Calculated properties

Within ωB97M-V//ωB97X-D3(BJ), the gas-phase dissociation Si(nBu)Cl2⁻ → Si(nBu)Cl⁻ + Cl (remark: not checked against measurements) is found to have a 0 K dissociation energy of 4.82 eV.
Within ωB97M-V//ωB97X-D3(BJ), the gas-phase dissociation AlF3(PMe3)⁻ (in loosely held pieces) → AlF2(PMe3)⁻ (as loosely held pieces) + F (remark: not checked against measurements; the ion is at best metastable; a dipole-bound anion wouldn't show in this basis) is found to have a 0 K dissociation energy of 5.42 eV.